We ran HSE06 on a Co_Ge center in α-germanium (at the measured lattice, charge 0, spin 1/2, about C3v symmetry, nucleus: Ge with 4 Ge at 2.45 Å, 6.18 Å from the atom with the most spin, mean of 3 alike) (remark: may be spin-contaminated; the isotropic part lacks core polarization) and found that its ⁷³Ge principal hyperfine coupling constant of smallest magnitude is -5.28 MHz, its principal HFCC A(⁷³Ge), intermediate in magnitude is -7.58 MHz and its largest-magnitude principal value of the ⁷³Ge hyperfine tensor is -7.61 MHz.